| crystal | space group | system | method | remark | result |
|---|---|---|---|---|---|
| NiAl (nickel monoaluminide) | Pm3̄m | substitutional calcium on the aluminum site, element-rich limits at μ_i = μ_i(pure element) or where a vacancy formation energy reaches zero, other compounds neglected | PBEsol on r2SCAN geometries | not checked against measurements | Ca impurity formation energy in the Ni-rich limit, referenced to bulk Ca 1.31 eV; Ca impurity formation energy in the Al-rich limit, referenced to bulk Ca 2.43 eV |
| sphalerite-type cadmium telluride | - | substitutional germanium on the cadmium site, spin magnetic moments of 1 and 0 μB in charge states +1 and 0, respectively | HISS | - | generalised configuration coordinate offset ΔQ between the +1 and 0 charge states 3.91 amu^½ Å; largest atomic displacement between the +1 and 0 charge states 0.14 Å |
| diffusion of the pair of substitutional Al and a vacancy on Si sites along the coincidence interface of tetragonal MoSi2(110) with Ti-terminated TiN(111) | - | 4:9 supercell match, relative rotation 0.1°, with the strain (0.9% and 0.6%) applied to TiN | DFT (PBEsol) | the same calculation in r2SCAN missed its lab check; an idealized interface | migration barrier E_m, [1̄11] direction 2.01 eV; in-plane hopping barrier perpendicular to [1̄11] 2.01 eV; minimum migration barrier over directions, relative to the bulk value 1.39 eV; migration barrier in the easiest direction minus the bulk's, plus the segregation energy 0.64 eV |
| Bi₂O₂Se (bismuth oxyselenide) | I4/mmm | (001) cleavage, anti-ThCr2Si2-type structure, cut between atomic planes 1.81 Å apart, with Se outermost on one side and Bi on the other | r2SCAN+rVV10 on r2SCAN geometries | not checked against measurements | peak cohesive stress in unrelaxed cleavage, approximated by the stress at r2SCAN's peak-stress opening 15.9 GPa |
| AlN(0001), θ(F) = 0.75 ML with respect to top Al | - | etch step *AlF + *N + HF(g) + HF(g) → *AlF-F + *N-H + HF(g) (HF splitting its H-F bond over AlF and N, with a second HF as the proton's relay), site with one N initially coordinated to four Al (1.91, 1.93, 1.94, 1.95 Å), 1.00 nm² surface cell | rev-vdW-DF2//r2SCAN+rVV10 | not checked against measurements; other bonds change too; the polar slab has an unscreened field | E_rxn (non-interacting products minus non-interacting reactants) -1.23 eV |
| α-germanium | - | vacancy–carbon defect pair (V_{Ge}–C_{Ge}), at the measured lattice, charge -2, C3v symmetry, local vibrational mode: the only one, 2-fold degenerate | hybrid DFT (HSE06) | - | harmonic vibrational frequency (64-site supercell, single k-point) 620 cm-1 |
| gaseous In(allyl)2 | - | name: bis(allyl)indium | binary-encounter-Bethe (BEB) theory on G0W0 levels//ωB97X-D3(BJ) | not checked against measurements | peak position of the electron-impact ionization cross section 70 eV |
| interstitial O near the interface of amorphous HfO2 on monolayer WSe2 | - | 6.8 Å into the amorphous HfO2 from interface 2, bonded to 3 Hf at charge 0, bonded to 3 Hf at charge -2, Fermi level at the VBM of monolayer WSe2, against O2 molecules | HSE06+D3(BJ) | one site in one model; its depth differs with its charge; not checked against measurements | defect formation energy in charge state -2 -0.89 eV |
| extra Mo atom in ordinary-density amorphous SiO₂ built by bond switching | - | charge state q = 0, lowest-energy site per supercell, averaged over supercells | r2SCAN+rVV10 on r2SCAN geometries | not checked against measurements; the glass is a bond-switching model | E_sol vs. bulk Mo 4.71 eV; solution energy with a gas-phase Mo atom as reference -1.27 eV |
| single platinum adatom on platinum (111) with a quarter-monolayer iodine coverage | - | - | RPBE | the same calculation in r2SCAN+rVV10 missed its lab check on metal adatoms; the adatom is metastable, as it's lower once it enters or rearranges the surface; the added element's arrangement is assumed | atomic adsorption energy with respect to the isolated atom (negative means binding) -4.494 eV |
| pristine tantalum (110) substrate | - | surface Ta atom (bonded to 10 Ta, and to Cl and Hf of the adsorbate; 0.1 Å above the adsorbate-free surface's top heavy atom) beside the adsorbed product of the step HfCl4 → HfCl3* + Cl*, adsorption density 0.81 nm⁻² | RPBE ΔSCF on r2SCAN+rVV10 geometries | its lab check passed, but had no case like this; the product may have lower forms | Ta 4f7/2 BE (vs. E_F, one-point calibration to experiment) 22.04 eV; Ta 4f7/2 CLS relative to the substrate component 0.47 eV |
| WC (tungsten carbide) | P6̄m2 | WC-type, equal tensile stress in all directions | DFT (r2SCAN) | past the first instability in r2SCAN | effective elastic constant of the slowest sound wave at a mean linear strain of 12% 54.6 GPa |
| amorphous In-Zn oxide (In:Zn = 1:2) | - | O atom (neighbours Zn at 1.94 Å (which has 4 O), In at 2.10 Å (5 O), Zn at 2.15 Å (4 O), Zn at 2.18 Å (5 O), Zn at 2.26 Å (5 O)), defect-free, quenched sample 5, 1 eV broadening, energy scale calibrated to ZnO's measured peak | r2SCAN with half a core hole | such values missed their lab check; a learned potential made the glass | O K-edge XANES onset energy at σ = 0.25 Mb 531.60 eV; O K-edge XAS centroid (528–548 eV) 538.75 eV; location of the 1st of 3 maxima in the O K-edge absorption cross-section 534.3 eV; O K-edge NEXAFS peak energy (2nd peak out of 3) 537.4 eV; O K-edge XANES peak position (peak 3 of 3) 541.1 eV |
| zinc-blende ZnS | - | vacancy–silver defect pair (V_{S}–Ag_{Zn}), charge -1, atom: Zn with 3 S at 2.40 Å and 1 Ag at 2.66 Å, 2.0 Å from the defect | DFT (r2SCAN) | - | ground-state Bader charge of Zn 0.77 e; Δq_Bader(Zn) relative to the pristine bulk -0.17 e |
| C transport along the Σ11 (113)/[11̄0] symmetric tilt grain boundary in face-centred cubic Au | - | - | DFT (r2SCAN) | this method missed its lab check | segregation energy relative to the most stable site in bulk Au (negative = favourable) -0.55 eV |
| As dangling bond (backed by one As, one Ga and one In) with added SH near the interface of Al₂O₃ on As-terminated In₀.₅Ga₀.₅As(001) | - | interface 1 (Al₂O₃ on the upper As-terminated In₀.₅Ga₀.₅As(001) face), 0.9 Å into the In₀.₅Ga₀.₅As | DFT (r2SCAN) | one site in one model; one charge is only metastable; a lower structure may be missing; the passivant doesn't stay bonded at the defect; the defect moves or rebonds away from this site; the same calculation in HSE06 missed its lab check | -1/-2 CTL relative to the In₀.₅Ga₀.₅As VBM 0.34 eV |
| alpha-alumina | - | yttrium–silicon defect pair (Y_{Al}–Si_{Al}), charge 0, spin 1/2, about C3 symmetry, nucleus: Si with 3 O at 1.71 Å, part of the defect and with the most spin | DD-PBE0 on HSE06 geometries | this charge is never the stable one | Voronoi spin population of the atom 0.487 electrons |
| heterobilayer of PtSSe over ZrS₂, stacked AbC CaB, with atomic planes S, Pt, Se from the bottom up in the upper layer | - | stacking notation starts at the bottom, capitals mark anions, common in-plane lattice imposed on the layers | optB86b-vdW | not checked against measurements; sensitive to the choice of valence shells | ΔE relative to AbC AbC stacking 101.39 meV per unit cell; interlayer distance between facing atomic planes 3.499 Å |
| H-passivated InN(0001) | - | reaction H2O(g) + H* → OH* + H2(g) (exchange with a surface group; the molecule's H atom bonds to the surface group's H atom, and the rest of the molecule stays on the surface) at a surface In atom, three-quarters of the surface atoms H-terminated, A = 1.30 nm² per cell | ωB97M-V//r2SCAN+rVV10 | not checked against measurements | reactant adsorption energy (negative if bound) -1.18 eV; reaction energy with both reactants and products at infinite separation -0.54 eV; energy of the adsorbed products relative to the separated reactants, before desorption -0.65 eV; product desorption energy 0.11 eV |
| first reaction intermediate formed when HF breaks the Mo-O bond of MoO₂(OH)-OMoO₂OH (a model cluster for MoO₃) in water | - | 6 further explicit waters, etchant at 1 mol/L, a path on which the metal first binds the new group; at this point: with the bond whole and a new group other than water on the metal | ωB97M-V/SMD//B3LYP-D4 | - | WBI of the Mo–O bond to the leaving group 0.85; IAO charge on the central Mo atom 1.92 e; IAO-derived partial atomic charge on the O being displaced -0.80 e; WBI of the newly formed Mo–F bond 0.54 |
| additional O atom in a-Ni₅₀Ta₅₀ | - | one structural model, energetically preferred site, distances to Ta: 2.05, 2.06, 2.06, 2.07 Å | DFT (r2SCAN) | a learned potential made the glass | O Bader charge -1.33 e; approximate V̄_O per atom 6.8 Å3; maximum host-atom displacement d_max (found for tantalum) 0.27 Å |
| amorphous InGaO_x (In/Ga = 1/1) | - | In atom (with a share of the trapped electrons; neighbours O at 2.18, 2.22, 2.31, 2.40 and 2.51 Å; nearest metal Ga at 2.86 Å; 1.98 Å from the defect) at an O vacancy with one H 2.1 Å away (charge -1; as H on metal; the missing O was bonded to 2 In and 1 Ga; the metals nearest to the vacant site are Ga at 1.6 Å, In at 2.0 Å, In at 2.2 Å, In at 3.7 Å and Ga at 3.7 Å) | HSE06 ΔSCF on r2SCAN geometries | not checked against measurements; a learned potential made the glass; it may ionize in a larger cell; metals trap two of the electrons, and in HSE06 such forms are almost never as stable as charge +1; without the cell's charged background, about 0.2 eV higher per unit of positive charge | In 3d core-level binding energy shift relative to the In average in the defect-free film -0.28 eV |
| 6-atom Sn nanocluster on β-Si₃N₄(101̄0) whose surface holds 4.5 NH₂ and 4.5 NH per nm² | - | most favorable adsorption geometry found, cluster unreacted with the surface | DFT (PBEsol) | the same calculation in r2SCAN+rVV10 missed its lab check; the program warned about an electronic state | E_bind per atom, free-atom reference (positive = stable) 3.01 eV |
| HfO2 | Pca21 | Al on Hf's site next to Ta on Hf's site, charge -1, spin 1/2, about C1 symmetry, nucleus: Hf with 7 O at 2.08 to 2.26 Å, 3.36 Å from the atom with the most spin | DD-PBE0 on HSE06 geometries | hardly checked against measurements for such a metal; the electron may be partly the host's own; the isotropic part lacks core polarization | ¹⁷⁷Hf isotropic hyperfine parameter a_iso 14.2 MHz; ¹⁷⁷Hf dipolar HFC A_dip (A∥ = A_iso + 2A_dip) -0.43 MHz |
| amorphous In-Ga-Zn-O (In:Ga:Zn = 2:3:1) | - | In atom (bonded to 6 O at 2.11 to 2.24 Å), non-defective cell, melt-quench realization 6 | r2SCAN with semicore states | such values missed their lab check, which had only other elements; a learned potential made the glass | ¹¹⁵In quadrupolar coupling constant C_Q -126 MHz |
| beta-silicon carbide | - | substitutional magnesium on the silicon site, 3C polytype, charge 0, spin 1, about C3v symmetry, nucleus: Si with 4 C at 1.86 to 1.89 Å, 1.86 Å from the atom with the most spin, mean of 6 alike | r2SCAN on HSE06 geometries | - | Voronoi spin population of the atom 0.003 electrons |
| amorphous InZnO_x (In/Zn = 5/1) | - | hydroxyl's O at an O vacancy holding two H (charge +2) | HSE06 ΔSCF on r2SCAN geometries | a learned potential made the glass; some sites include a lasting rearrangement of the glass | intersite spread in the chemical shift of the O 1s photoelectron binding energy (1σ, 7 sites) 0.27 eV |
| freestanding graphene | - | one impact of a neutral 5 eV F atom, incident along the normal, aimed at a point 0.1 Å from the highest C atom, on a line that passes 0.10 Å from C at the top and 1.36 Å from C at the top, slab at 0 K, depths below the host's highest atom, negative above it | r2SCAN molecular dynamics | the total energy wasn't well conserved; one trajectory, not a mean | kinetic energy of the impinging particle at a simulation time of 1.1 fs 6.30 eV; kinetic energy of the impinging particle at a simulation time of 8.9 fs 6.54 eV; kinetic energy of the impinging particle at a simulation time of 16.7 fs 6.22 eV; kinetic energy of the impinging particle at a simulation time of 24.7 fs 0.55 eV; kinetic energy of the impinging particle at a simulation time of 32.6 fs 0.66 eV; kinetic energy of the impinging particle at a simulation time of 53 fs 1.08 eV |
| oxygen vacancy (V_O) close to the interface between amorphous ZrO₂ and amorphous Al₂O₃ | - | interface 1, depth 0.1 Å into a-Al₂O₃, CN(Al) = 2, CN(Zr) = 1 | hybrid DFT (HSE06) | one site in one model; the glass itself may hold the carrier; this method missed its lab check | Franck–Condon (vertical) transition level from charge -1 to 0, above E_v of a-ZrO₂ 3.64 eV; relaxation energy after the vertical transition from charge -1 to 0 1.01 eV; mass-weighted structural difference between the equilibrium geometries in charge states 0 and -1 3.5 amu^½ Å |
| gas-phase dissociation P(NH2)(OtBu)2 → P(OtBu)2 + NH2 | - | - | B2GP-PLYP-D3(BJ)//ωB97X-D3(BJ) | not checked against measurements | bond dissociation energy at 0 K 3.51 eV |
| Ni2Si | Pnma | dissolved Cu, rich limits set by the pure elements or spontaneous vacancies, ignoring other compounds | PBEsol on r2SCAN geometries | not checked against measurements | Ni-rich equilibrium activation enthalpy of interstitial diffusion, with its most stable site as the zero of energy 4.51 eV; Si-rich equilibrium activation enthalpy of interstitial diffusion, with its most stable site as the zero of energy 4.33 eV |
| OH⁻-induced splitting of SiF₃-Ge(SiH₃)₃ (SiGe model cluster) at its Si–Ge bond under aqueous conditions | - | 3 additional explicit water molecules, 1 M etchant, associative pathway, not the lowest path found | LC-ωPBE-D3(BJ)/SMD//B3LYP-D4 | this method missed its lab check; rough, as a constrained structure stands in for a saddle; ωB97M-V's barriers for Ge and SiGe are far above those from measured etch rates | effective activation Gibbs energy at 25 °C (maximum rise above the lowest preceding minimum, reactants included) 46.1 kJ mol⁻¹ |